Calculated properties

Formula & System & Theory & Remark & Electron-impact ionization rate coefficient (Maxwellian electrons, kT = 2 eV) [m³/s] & Electron-impact ionization rate coefficient (Maxwellian electrons, kT = 3 eV) [m³/s] & Electron-impact ionization rate coefficient (Maxwellian electrons, kT = 5 eV) [m³/s] & Electron-impact ionization rate coefficient (Maxwellian electrons, kT = 10 eV) [m³/s] \\
\hline
gaseous S(OH) & name: hydroxosulfur & binary-encounter-Bethe (BEB) theory on G0W0 levels//ωB97X-D3(BJ) & not checked against measurements & 2e-16 & 1.4e-15 & 8.5e-15 & 4.1e-14 \\
gaseous BMe2(AsH3) & name: (arsine)dimethylboron & binary-encounter-Bethe (BEB) theory on G0W0 levels//ωB97X-D3(BJ) & not checked against measurements & 1.5e-15 & 6.7e-15 & 3e-14 & 1.3e-13 \\
gaseous Bi(OMe) & name: methoxobismuth & binary-encounter-Bethe (BEB) theory on G0W0 levels//ωB97X-D3(BJ) & not checked against measurements & 7.6e-16 & 4.3e-15 & 2.1e-14 & 8.6e-14 \\
gaseous SiMe2(OtBu) & name: (tert-butoxo)dimethylsilicon & binary-encounter-Bethe (BEB) theory on G0W0 levels//ωB97X-D3(BJ) & not checked against measurements & 7.2e-16 & 5e-15 & 3.1e-14 & 1.6e-13 \\